Crystal	Symmetry	Case	Method	Result
hexagonal gallium(III) nitride	-	Ge–Zn defect pair (GeGa–ZnGa)	r2SCAN	lowest energy found at a separation of 4.5 Å relative to the nearest-neighbor pair (charge state 0) 0.17 eV
monoclinic hafnia	P2_1/c	Ba–Lu defect pair (BaHf–LuHf)	r2SCAN	lowest energy found at a separation of 4.54 Å relative to the nearest-neighbor pair (charge state -3) -0.10 eV
monoclinic zirconium dioxide	-	Y–vacancy defect pair (YZr–VO)	r2SCAN	lowest energy found at a separation of 4.91 Å relative to the nearest-neighbor pair (charge state +1) 0.38 eV; lowest energy found at a separation of 5.02 Å relative to the nearest-neighbor pair (charge state +1) 0.38 eV